DFT results

PBE0-D3(BJ)//ωB97X-D3(BJ) predicts that the gas-phase dissociative electron attachment e⁻ + Rh(Me-amd)(cod) → Rh(cod)⁻ + Me-amd (Me-amd: N,N'-dimethylacetamidinato, cod: 1,5-cyclooctadiene) (remark: not checked against measurements; a ground state's spin is unsure) has a thermochemical threshold Eth(0 K) of 3.75 eV.

ωB97M-V//ωB97X-D3(BJ) predicts that the gas-phase electron-impact dissociative ionization Zr(SiCl3)Cl3 + e⁻ → Zr(SiCl3)Cl2⁺ (rearranged) + Cl + 2e⁻ (remark: not checked against measurements) has a thermochemical threshold Eth(0 K) of 11.43 eV.

B2GP-PLYP-D3(BJ)//ωB97X-D3(BJ) predicts that the gas-phase electron-impact dissociative ionization SiFI2 + e⁻ → F⁺ + SiI2 + 2e⁻ (remark: not checked against measurements) has a thermochemical threshold Eth(0 K) of 22.07 eV.

ωB97M-V//ωB97X-D3(BJ) gives the gas-phase ion-pair formation e⁻ + InHEt2 → InEt2⁺ + H⁻ + e⁻ (remark: not checked against measurements) a thermochemical threshold Eth(0 K) of 7.94 eV.